Simulation summary

With DFT-r2SCAN, we obtain for TiRuAl2 [F-43m] ((111)-plane biaxial strain: +0.75%) an orientationally averaged effective hole mass (harmonic average) of 0.584 m_e, a strain energy E_s of 1.708 meV/atom and a direction-averaged in-plane stress σ_ip (positive for tension) of 2.792 GPa.